First-principles data

With r2SCAN+rVV10, we obtain for diamond(111), with one H on each top C atom, after adsorbing 1.1 HF per nm² (0.88 nm² supercell) (remark: a rebuilt layer, which a real surface needn't reach; from a provisional projection; this coverage is unstable against its neighbours, or a lower structure was missed) a pre-modification mean ICOHP of the C-C back bonds that survive, at surface C that becomes bonded to 1 added F of -10.78 eV and a mean ICOHP of remaining carbon–carbon back bonds after the modification at surface C attached to 1 added F of -10.27 eV.